Simulation summary

## HfZrO4 in Pc, Ta on Hf's site, polar orthorhombic phase, Hf and Zr in alternate (001) planes, charge -2, spin 1/2, about C1 symmetry, nucleus: Zr with 7 O at 2.04 to 2.25 Å, 3.4 Å from the atom with the most spin
r2SCAN on HSE06 geometries results
remark: hardly checked against measurements for such a metal; this charge is never the stable one; the isotropic part lacks core polarization; in a test radical the isotropic part was over 25% off the all-electron value
⁹¹Zr dipolar hyperfine term T (A∥ = a_iso + 2T): 0.88 MHz

## m-O2Zr, Ru substitutional on Zr, charge -3, spin 1/2, about C1 symmetry, nucleus: Zr with 7 O at 1.98 to 2.30 Å, 3.65 Å from the atom with the most spin
DFT-HSE06 results
remark: hardly checked against measurements for such a metal; this charge is never the stable one; the isotropic part lacks core polarization
⁹¹Zr dipolar hyperfine term T (A∥ = a_iso + 2T): -0.43 MHz